| Compound | Symmetry | Theory | Formation enthalpy [eV per atom] |
|---|---|---|---|
| FeNiAs2 | Pmn21 | r2SCAN meta-GGA | -0.17 |